{"formula": "V4Cr3(010) surface", "sg": "Cm, #8", "case": "5.8 Å film", "xc": "MS-PBEl", "remark": "doubtful: it includes the strain energy of another functional's geometry", "surface energy [J/m2]": 3.29}
{"formula": "CoPtNi2Ge2", "sg": "P4mm, #99", "xc": "PBEsol", "volume [Å³/atom]": 12.7}
{"formula": "TaNb2Mo3(010) surface", "sg": "Amm2, #38", "case": "8.0 Å film", "xc": "r2SCAN", "density of states within about 0.2 eV of the Fermi level [states/eV per atom]": 0.948}
{"formula": "InGaAs2", "sg": "Amm2, #38", "xc": "r2SCAN", "density of states within about 0.4 eV of the Fermi level [states/eV per atom]": 0.314}
{"formula": "TiCr2Te2S4", "sg": "Cm, #8", "xc": "rVV10", "volume [Å³/atom]": 22.4}
{"formula": "HfZr2SSe5", "sg": "P3m1, #156", "case": "As_Se (site 3 of 5), 1 in 20", "xc": "r2SCAN+D3(BJ)", "remark": "doubtful", "substitution energy [eV]": 2.29}
{"formula": "BaNbRhAs2", "sg": "I-4m2, #119", "xc": "PBEsol", "elastic constant C33 [GPa]": 89.06, "elastic constant C44 [GPa]": 24.14, "Poisson's ratio (Hill average)": 0.367, "longitudinal speed of sound in a polycrystal [km/s]": 3.825, "transverse speed of sound in a polycrystal [km/s]": 1.751, "elastic Debye temperature [K]": 209.9}
{"formula": "FeB", "sg": "Cmcm", "case": "(100) surface, 4.2 Å film", "xc": "PBEsol+DMFT", "largest lasting moment of a d shell in the paramagnet [μB]": 1.518, "largest instantaneous moment of a d shell [μB]": 2.186, "mass enhancement of the quasiparticles": 2.919}
{"formula": "TaCoAl2", "sg": "P4/mmm", "xc": "PET-OMat-S (machine-learned potential)", "shear modulus (Hill average) [GPa]": 88.61, "Young's modulus (Hill average) [GPa]": 224.9, "elastic constant C11 [GPa]": 284.0, "elastic constant C12 [GPa]": 84.48, "elastic constant C13 [GPa]": 128.0, "elastic constant C33 [GPa]": 215.7}
{"formula": "trigonal barium disilicide(11-20) surface", "sg": "P-3m1, #164", "case": "10.1 Å film", "xc": "HSE06", "calculated band gap [eV]": 0.00, "lab value": "bulk BaSi2 (phase not stated): band gap 1.3 eV (indirect, approximate)"}
{"formula": "K2B2Se7", "sg": "P-1, #2", "case": "V_Se⁰ (site 3 of 4), 44-atom cell", "xc": "PBEsol", "calculated widest gap near the Fermi level [eV]": 1.636, "calculated gap between filled and empty levels [eV]": 1.636}
{"formula": "V8Au(100) surface", "sg": "I4/mmm, #139", "case": "17.7 Å film", "xc": "r2SCAN+SOC", "remark": "doubtful: a missing or small moment may come from starting with too little spin, or none", "work function [eV]": 3.92}
{"formula": "potassium cuprate(III) (KCuO2)", "sg": "Cmcm, #63", "case": "(100)-oriented surface, 11.2 Å film", "xc": "HSE06", "calculated smallest direct gap [eV]": 2.701}
{"formula": "MgPb4S4Se", "sg": "C2/m", "case": "(100) surface, 11.8 Å film", "xc": "HSE06", "mean distance to the nearest neighbour [Å]": 2.650, "distance between the film's outermost nuclei [Å]": 10.14, "shortest distance between two atoms [Å]": 2.443}
{"formula": "In2HfSiO7", "sg": "Cm", "case": "(010) surface, 4.4 Å film", "xc": "HSE06", "calculated smallest direct gap [eV]": 3.689}
{"formula": "Ga5Ge", "sg": "Cmmm", "case": "(010) surface, 17.9 Å film", "xc": "LDA", "work function [eV]": 4.50}